Within HSE, the (101) surface of InAgTeS (I212121) (outermost layer Te, subsurface In, from the bulk band edges) is found to have an electron affinity of 4.6 eV.

La on Ba's site in Ba4SeS3 (Cmmm) (site 4g at 0.24 0 0) was studied in r²SCAN+rVV10 with HSE06 band edges (remark: further charges may be stable), where its transition level above valence band (+1/0) equals 2.96 eV and its transition level below conduction band (+1/0) equals 0.04 eV.

Magnesium replacing copper (MgCu) in WCu2O4 (P-1) (Wyckoff position 2i (0.22, 0.7, 0.4)) was studied in HSE (remark: further charges may be stable), where its transition level above valence band (+1/0) equals 1.52 eV and its transition level below conduction band (+1/0) equals 0.82 eV.

Within r²SCAN+rVV10 with HSE06 band edges, a vacancy on the cesium sublattice (VCs) in AgCsO (I4/mmm) (remark: further charges may be stable) is found to have a unpaired electrons (charge 0) of 1 and a unpaired electrons (charge -1) of 0.00.